Task: estimate the r2SCAN ΔSCF result for an N atom (bonded to 4 Ti at 1.99 to 2.19 Å; 3.6 Å from the defect's centre; in the electrode's outer plane) at interstitial O (2.5 Å into the monoclinic ZrO2(010) from the electrode's outer plane) in a stack of monoclinic ZrO2(010) between TiN(001) electrodes with 5.5 more O per nm² (remark: atoms' shifts narrowly missed their lab check; one small model of the interface; includes a wider rearrangement of the stack; atoms move off their sites).
Answer: XPS binding-energy shift of N 1s from the same atom's defect-free value -0.49 eV

Q: What does PBEsol ΔSCF on r2SCAN+rVV10 geometries give for an N atom (in C2H6N; bonded to 2 C, and to Ga of the surface) of the adsorbed product of the step Ta(NMe2)5 → Ta(NMe2)4* + NMe2* on bare a-InGaZnO$_4$ (coverage = 0.86/nm2) (remark: not checked against measurements; one small patch, and a learned potential made the glass; the product may have lower forms)?
A: The shift of the N 1s binding energy relative to N bonded to 2 C and Ta in gaseous Ta(NMe2)5, mean over 5 alike atoms is 1.02 eV.